Compound & System & Theory & Remark & Isotropic hyperfine coupling to arsenic-75 [MHz] & ⁷⁵As dipolar hyperfine coupling A_dip (A∥ = A_iso + 2A_dip) [MHz] \\
\hline
gallium monoarsenide & zinc replacing gallium next to a vacancy on the arsenic sublattice, charge -1, spin 1/2, about Cs symmetry, nucleus: As with 4 Ga at 2.44 to 2.49 Å, 2.49 Å from the atom with the most spin, mean of 2 alike & r2SCAN on HSE06 geometries & this charge is never the stable one; the isotropic part lacks core polarization; in a test radical the isotropic part was over 25% off the all-electron value & 129 & 17.3 \\